{"formula": "bulk diffusion of Th in fcc Ir", "xc": "RPBE", "remark": "the same calculation in r2SCAN missed its lab check", "migration barrier of the pair of substitutional Th and a vacancy on Ir sites [eV]": 2.35}